Compound	Space group	Theory	Result
LiAg5F6	C2/m, monoclinic	r2SCAN meta-GGA	Li–F nearest-neighbor distance 2.04 Å; Ag–F nearest-neighbor distance 2.42 Å
ZrPt6Sn	P4/mmm, tetragonal	r2SCAN meta-GGA	dNN(Pt–Pt) 2.82 Å; Zr–Pt nearest-neighbor distance 2.82 Å; Pt–Sn nearest-neighbor distance 2.84 Å
Sc8RhIn3	P63mc, hexagonal	r2SCAN meta-GGA	Sc–Rh nearest-neighbor distance 2.60 Å; Sc–In nearest-neighbor distance 2.90 Å
V5Zn	C2/m, monoclinic	r2SCAN meta-GGA	dNN(V–V) 2.55 Å; V–Zn nearest-neighbor distance 2.61 Å
Ti4AgSi4	C2/m, monoclinic	r2SCAN meta-GGA	dNN(Si–Si) 2.33 Å; Ag–Si nearest-neighbor distance 2.45 Å; Ti–Si nearest-neighbor distance 2.54 Å
TlMn(SeO4)2	C2/m, monoclinic	r2SCAN meta-GGA	Se–O nearest-neighbor distance 1.62 Å; Mn–O nearest-neighbor distance 1.94 Å; Tl–O nearest-neighbor distance 2.98 Å
Hf3Fe4Al	P4/mmm	r2SCAN meta-GGA	dNN(Fe–Fe) 2.40 Å; Fe–Al nearest-neighbor distance 2.54 Å; Hf–Fe nearest-neighbor distance 2.71 Å
Hf2Pt9In	P4/mmm, tetragonal	r2SCAN meta-GGA	Hf–Pt nearest-neighbor distance 2.78 Å; dNN(Pt–Pt) 2.81 Å; Pt–In nearest-neighbor distance 2.83 Å
LaNi4Ge	Cmmm, orthorhombic	r2SCAN meta-GGA	Ni–Ge nearest-neighbor distance 2.45 Å; La–Ni nearest-neighbor distance 2.80 Å
SrAuIn4	Cmcm, orthorhombic	r2SCAN meta-GGA	Au–In nearest-neighbor distance 2.79 Å; dNN(In–In) 3.06 Å; Sr–In nearest-neighbor distance 3.27 Å
Hg2GeSe	Pmn21, orthorhombic	r2SCAN+rVV10	Ge–Se nearest-neighbor distance 2.55 Å; Hg–Ge nearest-neighbor distance 2.86 Å; dNN(Hg–Hg) 2.94 Å
Mg5AgGa2	Pbam	r2SCAN meta-GGA	Mg–Ag nearest-neighbor distance 2.78 Å; Mg–Ga nearest-neighbor distance 2.87 Å
Rb4GeBr6	R-3c, rhombohedral	r2SCAN+rVV10	Ge–Br nearest-neighbor distance 2.84 Å; Rb–Br nearest-neighbor distance 3.35 Å
C16H12N2O5Zn	P21	r2SCAN+rVV10	H–O nearest-neighbor distance 0.99 Å; H–C nearest-neighbor distance 1.08 Å; C–O nearest-neighbor distance 1.26 Å; N–C nearest-neighbor distance 1.32 Å; dNN(C–C) 1.33 Å; Zn–O nearest-neighbor distance 2.05 Å
CaAg7Ga5	Imm2, orthorhombic	r2SCAN meta-GGA	dNN(Ga–Ga) 2.65 Å; Ag–Ga nearest-neighbor distance 2.69 Å; dNN(Ag–Ag) 2.84 Å; Ca–Ag nearest-neighbor distance 3.15 Å
Hf6GaSn	Pm-3, cubic	r2SCAN meta-GGA	dNN(Hf–Hf) 2.72 Å; Hf–Ga nearest-neighbor distance 3.07 Å; Hf–Sn nearest-neighbor distance 3.08 Å
SrPd4P6	C2/c, monoclinic	r2SCAN meta-GGA	dNN(P–P) 2.18 Å; Pd–P nearest-neighbor distance 2.35 Å; Sr–Pd nearest-neighbor distance 2.83 Å
NbSBr3	C2/c, monoclinic	r2SCAN+rVV10	dNN(S–S) 2.03 Å; Nb–S nearest-neighbor distance 2.44 Å; Nb–Br nearest-neighbor distance 2.51 Å
WTe3SeBr	P-1, triclinic	r2SCAN+rVV10	W–Se nearest-neighbor distance 2.57 Å; Te–Se nearest-neighbor distance 2.68 Å; dNN(Te–Te) 2.68 Å; Te–Br nearest-neighbor distance 2.83 Å
Hf2NbAg	P4/mmm, tetragonal	r2SCAN meta-GGA	Hf–Nb nearest-neighbor distance 2.91 Å; Hf–Ag nearest-neighbor distance 2.99 Å
NaInSnBr4	P21/m	r2SCAN+rVV10	Sn–Br nearest-neighbor distance 2.71 Å; Na–Br nearest-neighbor distance 2.74 Å; In–Br nearest-neighbor distance 2.87 Å
Y6Cu8P8O3	C222	r2SCAN meta-GGA	Y–O nearest-neighbor distance 2.18 Å; dNN(P–P) 2.27 Å; Cu–P nearest-neighbor distance 2.34 Å; Y–P nearest-neighbor distance 2.94 Å
TaMo3	Cmmm, orthorhombic	r2SCAN meta-GGA	dNN(Mo–Mo) 2.73 Å; Ta–Mo nearest-neighbor distance 2.76 Å
BaMgCuGe2	I-4m2, tetragonal	r2SCAN meta-GGA	dNN(Ge–Ge) 2.60 Å; Cu–Ge nearest-neighbor distance 2.67 Å; Mg–Ge nearest-neighbor distance 2.67 Å; Ba–Ge nearest-neighbor distance 3.43 Å
CuSnSb	P3m1	r2SCAN+rVV10	Cu–Sb nearest-neighbor distance 2.59 Å; Cu–Sn nearest-neighbor distance 2.67 Å
BaIrPd2In4	R-3m, rhombohedral	r2SCAN meta-GGA	Pd–In nearest-neighbor distance 2.78 Å; Ir–In nearest-neighbor distance 2.80 Å; Ba–In nearest-neighbor distance 3.54 Å
HfRh2Ag	P4/mmm, tetragonal	r2SCAN meta-GGA	Hf–Rh nearest-neighbor distance 2.77 Å; Rh–Ag nearest-neighbor distance 2.77 Å
BaPdZnIn	R3m, rhombohedral	r2SCAN meta-GGA	Pd–Zn nearest-neighbor distance 2.62 Å; Zn–In nearest-neighbor distance 2.81 Å; Ba–In nearest-neighbor distance 3.51 Å
Rb3LaPm2S6	C2/m, monoclinic	r2SCAN+rVV10	Pm–S nearest-neighbor distance 2.85 Å; La–S nearest-neighbor distance 2.90 Å; Rb–S nearest-neighbor distance 3.31 Å
MgPd2Au	P4/mmm, tetragonal	r2SCAN meta-GGA	Mg–Pd nearest-neighbor distance 2.79 Å; Pd–Au nearest-neighbor distance 2.79 Å
RbBeCmF6	P21/m	r2SCAN meta-GGA	Be–F nearest-neighbor distance 1.54 Å; shortest Cm–F bond length 2.35 Å; Rb–F nearest-neighbor distance 2.85 Å
Tl2AgAsSe4	P1, triclinic	r2SCAN+rVV10	As–Se nearest-neighbor distance 2.34 Å; Ag–Se nearest-neighbor distance 2.58 Å; Tl–Ag nearest-neighbor distance 3.14 Å